Calculated properties

| Compound | Space group | experiment | Method | Computed Eg (direct) [eV] | Computed Eg (with SOC) [eV] | Mass per unit volume [g/cc] | Decomposition energy (negative if stable) [meV/atom] |
|---|---|---|---|---|---|---|---|
| zinc-blende GaSb | F-43m | band gap = 0.7 eV (sphalerite), band gap = 0.75 eV (zincblende, 300 K), density = 5.61 g/cm³ (300 K) | HSEsol | 0.89 | 0.65 | 5.67 | -228 |